r2SCAN meta-GGA gives a (001)-oriented surface of pyrite-type MgF$_2$ (9.9 Å film) a mean NN distance of 1.953 angstrom, a vertical distance between the film's topmost and bottommost nuclei of 8.865 angstrom and a separation of the closest pair of atoms of 1.883 angstrom.
r2SCAN meta-GGA gives a (010)-oriented surface of CoNiGe$_2$ (Pmc2$_1$, no. 26) (5.9 Å film) a mean NN distance of 2.281 angstrom, a vertical distance between the film's topmost and bottommost nuclei of 4.482 angstrom and a separation of the closest pair of atoms of 2.263 angstrom.
GGA-PBEsol gives the (010) surface of TiWSi4 (Amm2) (5.0 Å film) a mean NN distance of 2.532 angstrom, a vertical distance between the film's topmost and bottommost nuclei of 3.775 angstrom and a separation of the closest pair of atoms of 2.472 angstrom.
GGA-PBE predicts that a (11$\bar{2}$0)-oriented surface of PbSnSSe (R3m, no. 160) (8.5 Å film) has a mean NN distance of 2.718 angstrom, a vertical distance between the film's topmost and bottommost nuclei of 6.638 angstrom and a separation of the closest pair of atoms of 2.639 angstrom.
GGA-PBEsol predicts that the (010) surface of SnGe3Te4 (Cm) (10.6 Å film) has a mean NN distance of 2.760 angstrom, a vertical distance between the film's topmost and bottommost nuclei of 8.484 angstrom and a separation of the closest pair of atoms of 2.640 angstrom.
r2SCAN meta-GGA gives a (11$\bar{2}$0)-oriented surface of CdHgTe$_2$ (R3m, no. 160) (7.0 Å film) a mean NN distance of 2.793 angstrom, a vertical distance between the film's topmost and bottommost nuclei of 5.056 angstrom and a separation of the closest pair of atoms of 2.775 angstrom.
GGA-PBE gives a (010)-oriented surface of HfZrN$_2$ (C2/m, no. 12) (6.5 Å film) a mean NN distance of 2.155 angstrom, a vertical distance between the film's topmost and bottommost nuclei of 4.672 angstrom and a separation of the closest pair of atoms of 2.116 angstrom.
GGA-PBEsol gives a (11$\bar{2}$0)-oriented surface of CoFe (P$\bar{6}$m2, no. 187) (6.1 Å film) a mean NN distance of 2.325 angstrom, a vertical distance between the film's topmost and bottommost nuclei of 5.398 angstrom and a separation of the closest pair of atoms of 2.293 angstrom.
r2SCAN meta-GGA gives a (11$\bar{2}$0)-oriented surface of SbAs (R3m, no. 160) (10.1 Å film) a mean NN distance of 2.616 angstrom, a vertical distance between the film's topmost and bottommost nuclei of 7.839 angstrom and a separation of the closest pair of atoms of 2.526 angstrom.
GGA-PBE predicts that a (101)-oriented surface of PtSi$_4$ (P4/nbm, no. 125) (7.3 Å film) has a mean NN distance of 2.417 angstrom, a vertical distance between the film's topmost and bottommost nuclei of 5.856 angstrom and a separation of the closest pair of atoms of 2.357 angstrom.
GGA-PBEsol predicts that the (11-20) surface of AgAl (R-3m) (8.7 Å film) has a mean NN distance of 2.718 angstrom, a vertical distance between the film's topmost and bottommost nuclei of 7.215 angstrom and a separation of the closest pair of atoms of 2.685 angstrom.
GGA-PBE predicts that a (100)-oriented surface of CoNiSi$_4$ (P4/nmm, no. 129) (3.8 Å film) has a mean NN distance of 2.264 angstrom, a vertical distance between the film's topmost and bottommost nuclei of 2.559 angstrom and a separation of the closest pair of atoms of 2.198 angstrom.